Computed values

## the reaction CH3OH* → CH2OH* + H* on Rh(211) precovered with 1.7 (EtCp) per nm², 1.78 nm² cell
harmonic transition-state theory on rev-vdW-DF2 results
remark: this method missed its lab check on clean surfaces' barriers
log10 of the forward rate constant in s⁻¹ (200 °C): 7.6
log10 of the forward rate constant in s⁻¹ (300 °C): 8.3
log10 of the forward rate constant in s⁻¹ (400 °C): 8.8
log10 of the backward rate constant in s⁻¹ (300 °C, per site at unit coverages): 5.7

## reaction CHCHC* → CHC* + CH* on Ni-terminated δ-Ni2Si(100) (axes b < a < c) precovered with 15.3 Si per nm², slab cell with a surface area of 1.05 nm²
harmonic transition-state theory on optB88-vdW//rev-vdW-DF2 results
remark: the same calculation in rev-vdW-DF2 missed its lab check on clean surfaces' barriers; the surface itself rearranges
log10 of the forward rate constant in s⁻¹ (200 °C): -5.9
log10 of the forward rate constant in s⁻¹ (300 °C): -2.5
log10 of the forward rate constant in s⁻¹ (400 °C): -0.1
log10 of the backward rate constant in s⁻¹ (300 °C, per site at unit coverages): -5.2

## the reaction Cu(iPr-amd)* → Cu* + iPr-amd* on Al/Cu-terminated η2-CuAl(001) (axes b < c < a), iPr-amd: N,N'-diisopropylacetamidinate
harmonic transition-state theory on optB88-vdW//rev-vdW-DF2 results
remark: the same calculation in rev-vdW-DF2 missed its lab check on barriers
log10 of the forward rate constant in s⁻¹ (200 °C): 4.7
log10 of the forward rate constant in s⁻¹ (300 °C): 6.0
log10 of the forward rate constant in s⁻¹ (400 °C): 7.0
log10 of the backward rate constant in s⁻¹ (300 °C, per site at unit coverages): 3.4
log10 of the reaction probability per collision from the gas (300 °C): 0.0

## SiH<sub>3</sub>CH<sub>3</sub>* → CH<sub>3</sub>* + SiH<sub>3</sub>* on Si-terminated Mo<sub>3</sub>Si(110) with 3.0 CO nm⁻² preadsorbed, slab cell with a surface area of 1.35 nm²
harmonic transition-state theory on optB88-vdW//rev-vdW-DF2 results
remark: the same calculation in rev-vdW-DF2 missed its lab check on clean surfaces' barriers
log10 of the forward rate constant in s⁻¹ (200 °C): 2.7
log10 of the forward rate constant in s⁻¹ (300 °C): 4.4
log10 of the forward rate constant in s⁻¹ (400 °C): 5.6
log10 of the backward rate constant in s⁻¹ (300 °C, per site at unit coverages): 5.2
log10 of the reaction probability per collision from the gas (300 °C, if the layer doesn't block it): -1.6